Simulation summary

compound, system, functional, remark, result
clean (110) facet of NiAl, "ordered monolayer of the carboxylic acid C7HF5O2 (R-COOH → RCOO* + ½ H2, R = pentafluorophenyl)", rev-vdW-DF2, "not checked against measurements; a small difference, which magnifies errors", energy change per molecule added on taking the packing density from 2.89 to 3.46 per nm² (negative if energy is released) -2.3 eV; energy change per molecule added on taking the packing density from 3.46 to 4.33 per nm² (negative if energy is released) -1.9 eV
bare Rh(111), "ordered monolayer of the amine C6H7N (R-NH2 → RNH2*, R = phenyl)", rev-vdW-DF2, "not checked against measurements; a small difference, which magnifies errors; at one density or more, not every molecule is bonded to the surface", energy change per molecule added on taking the packing density from 4.02 to 4.60 per nm² (negative if energy is released) -0.7 eV
pristine m-HfO2(-111), "ordered monolayer of the phosphonic acid C7H9O3P (R-PO(OH)2 → RPO3H* + H*, R = benzyl, H* on a surface anion)", r2SCAN+rVV10 on rev-vdW-DF2 geometries, "not checked against measurements; a small difference, which magnifies errors; at one density or more, a proton has passed between the heads, so the equation gives their average form; at one density or more, protons moved, so the layer isn't quite the equation's product", energy change per molecule added on taking the packing density from 2.29 to 4.58 per nm² (negative if energy is released) -1.9 eV
bare Au(111) surface, "ordered monolayer of the carboxylic acid C8H8O2 (R-COOH → RCOO* + ½ H2, R = benzyl)", optB88-vdW on rev-vdW-DF2 geometries, "not checked against measurements; without the herringbone reconstruction; a small difference, which magnifies errors", energy change per molecule added on taking the packing density from 3.43 to 3.92 per nm² (negative if energy is released) 0.0 eV; energy change per molecule added on taking the packing density from 3.92 to 4.58 per nm² (negative if energy is released) 0.1 eV